First-principles data

Crystal & Space group & System & Method & Theoretical E_g^dir [eV] \\
\hline
Mg4SSe2Te & Cm & - & r²SCAN & 2.650 \\
Zn2ZrSiO6 & R3 & - & HSE06@PBE & 5.424 \\
Ga3Al3As5P & P3m1 & - & HSE03 & 1.362 \\
YInGeSiO7 & P1 & - & HSE06@PBE & 4.829 \\
Ga2Al5As7 & C2 & -1.5% biaxial strain in the (100) plane & PBE0@PBE & 2.984 \\
InGaAlSb3 & Imm2 & - & r²SCAN & 0.643 \\
BaSrZrPbO6 & Pmm2 & - & GGA-PBE & 1.749 \\
antifluorite Rb2S & Fm-3m & - & HSE03 & 3.229 \\